{"compound": "MoNiPt6 intermetallic", "space_group": "C2/m", "method": "r²SCAN", "plasma frequency ωp [eV]": 3.50, "r.m.s. Fermi speed [×10⁵ m/s]": 2.90, "resistivity–mean free path product (ρλ) [×10⁻¹⁶ Ω m²]": 13.1, "lowest plasma frequency ωp [eV]": 3.22, "maximum plasma frequency [eV]": 3.78, "ρλ product along the best axis [×10⁻¹⁶ Ω m²]": 12.1}